Simulation summary

- WAlCrN3 in R32: BLYP (remark: doubtful: it includes the strain energy of another functional's geometry) enthalpy of formation -0.59 eV per atom
- CoNi2Cu2 in R-3m: PET-OMat-S (machine-learned potential) enthalpy of formation 0.01 eV per atom
- Sn2BiTaO6 in Pmm2: DFT-PBE (remark: doubtful: it includes the strain energy of another functional's geometry) enthalpy of formation -1.64 eV per atom
- kalsilite (KAlSiO4) in P63: DFT (LDA) (remark: doubtful: it includes the strain energy of another functional's geometry) enthalpy of formation -3.04 eV per atom [observed: formation enthalpy = -2131.4 kJ/mol, or -3.1557 eV/atom (kalsilite, 298.15 K)]